TASK run on H-decorated O vacancy near the interface of amorphous HfO₂ on amorphous SiO₂, 2.7 Å into the amorphous HfO2 from interface 1 (remark: one site in one model; the glass itself may hold the carrier; includes a wider rearrangement of the stack; the same calculation in HSE06 missed its lab check) finished: transition level above valence band of amorphous HfO2 (+1/-1) = 4.37 eV
HISS run on an O vacancy with added H near the interface of amorphous HfO2 on amorphous Al2O3, 0.9 Å into the amorphous Al2O3 from interface 1 (remark: one site in one model; a metastable level in HSE06; includes a wider rearrangement of the stack; the same calculation in HSE06 missed its lab check) finished: transition level above valence band of amorphous HfO2 (0/-1) = 4.67 eV